## Ba2TaRuO6 in P4/mmm, #123, uniaxially strained by -3% along [100]
r²SCAN results
net magnetic moment μ: 0.11 Bohr magnetons per atom

## MgFeO3 in R-3, #148, uniaxially strained by +2% along [0001]
LDA results
net magnetic moment μ: 0.40 Bohr magnetons per atom

## PtNi3 in C2/m, spins ferromagnetic
AM05 results
net magnetic moment μ: 0.56 Bohr magnetons per atom
observed: Ni0.75Pt0.25 (alloy): saturation moment per atom 0.44 μB

## ordered Sr0.5Ca0.5RuO3 in I-42m, #121, biaxially strained by +1% in the (001) plane
PBE results
net magnetic moment μ: 0.38 Bohr magnetons per atom

## ZrMoS4 in P2/m, #10
rVV10 results
net magnetic moment μ: 0.11 Bohr magnetons per atom

## Ni5Au3 in I4/mmm, #139, biaxially strained by -3% in the (110) plane
LDA results
net magnetic moment μ: 0.25 Bohr magnetons per atom

## CrFe3 in R-3m, #166
r²SCAN results
remark: not the ground state; doubtful
net magnetic moment μ: 1.47 Bohr magnetons per atom

## FePb2TaO6 in Fm-3m, #225, biaxially strained by +2% in the (111) plane
PBEsol results
remark: doubtful
net magnetic moment μ: 0.50 Bohr magnetons per atom

## SnNiC2O6 in R-3
r²SCAN results
net magnetic moment μ: 0.20 Bohr magnetons per atom

## Fe3Nb4O12F2 in R-3m, #166
PBE+U results
net magnetic moment μ: 0.57 Bohr magnetons per atom

## Mg16GdAl12 in R3m, #160
PBE+U results
net magnetic moment μ: 0.25 Bohr magnetons per atom

## MoVS4 in P-3m1, #164
PBE results
net magnetic moment μ: 0.14 Bohr magnetons per atom

## CrMoC2 in R-3m, #166, P = 9 GPa
PBE results
net magnetic moment μ: 0.40 Bohr magnetons per atom

## ScLuTi2O6 in P-3m1, #164, biaxially strained by +2.4% in the (10-10) plane
vdW-DF-C09 results
net magnetic moment μ: 0.08 Bohr magnetons per atom

## spinel CoCr2O4 in Fd-3m
PBE+U results
net magnetic moment μ: 1.29 Bohr magnetons per atom
observed: saturation moment per atom 0.0257 μB (spinel, 0 K)

## MgNi2In in Fm-3m, #225, using the MgAg2In cell parameters
PBEsol results
net magnetic moment μ: 0.00 Bohr magnetons per atom

## FeCoTe2 in Imm2, #44
PBE results
net magnetic moment μ: 0.38 Bohr magnetons per atom

## CoAu2In3 in P3m1, #156
PBE results
net magnetic moment μ: 0.24 Bohr magnetons per atom

## La2Mn3FeSi4 in P-4m2
PBE results
net magnetic moment μ: 0.61 Bohr magnetons per atom

## rutile NiF2 in P42/mnm, #136, biaxially strained by +1.6% in the (001) plane
PBEsol+U results
net magnetic moment μ: 0.00 Bohr magnetons per atom

## BaMn4O8 in I4/m, #87
PBE+U results
net magnetic moment μ: 1.08 Bohr magnetons per atom

## Zn2CrGaO5 in P63/mmc, #194
r²SCAN results
net magnetic moment μ: 0.33 Bohr magnetons per atom

## TiBiFe2O6 in R3, #146
r²SCAN results
net magnetic moment μ: 0.00 Bohr magnetons per atom

## HfWTi2O8 in Imm2, #44
r²SCAN results
net magnetic moment μ: 0.17 Bohr magnetons per atom

## Co3PdB2 in Fmm2, #42, ferromagnetic
RPBE results
net magnetic moment μ: 0.51 Bohr magnetons per atom

## Fe4Mn in R-3m, at 4.5 GPa
r²SCAN results
net magnetic moment μ: 2.54 Bohr magnetons per atom

## CdCu2O3 in P3m1, #156
r²SCAN results
net magnetic moment μ: 0.33 Bohr magnetons per atom

## TiMnO4 in Cmmm, #65
LAK results
net magnetic moment μ: 0.50 Bohr magnetons per atom

## TaMoSe3Te in P3m1, #156
LDA results
remark: doubtful
net magnetic moment μ: 0.00 Bohr magnetons per atom

## DyCo2Si2 in I4/mmm, #139
PBEsol results
net magnetic moment μ: 0.99 Bohr magnetons per atom

## Mn2NiZnAl4 in Pmmm
WC results
net magnetic moment μ: 0.56 Bohr magnetons per atom

## Li3Fe3TeO8 in R-3m, +1.6% uniaxial strain along [0001], other dimensions held
r²SCAN+rVV10 results
net magnetic moment μ: 0.87 Bohr magnetons per atom